rhombohedral K5CuSb2 (R-3m, No. 166) by r2SCAN+rVV10 => calculated density 2.99 g/cm^3, decomposition energy ΔEd (compound minus competing phases) 4 meV atom⁻¹, cohesive energy Ec 2.27 eV per atom
monoclinic MgNiSi2O6 (P21/c, No. 14) by r2SCAN+U => calculated density 3.78 g/cm^3, decomposition energy ΔEd (compound minus competing phases) 10 meV atom⁻¹
CF2 (Pnma) by r2SCAN+rVV10 => calculated density 2.72 g/cm^3, decomposition energy ΔEd (compound minus competing phases) 191 meV atom⁻¹, cohesive energy Ec 4.67 eV per atom
Mg4MnRh6P6 (Im-3m) by r2SCAN => calculated density 6.31 g/cm^3, cohesive energy Ec 4.50 eV per atom, N(EF) 0.317 per eV per atom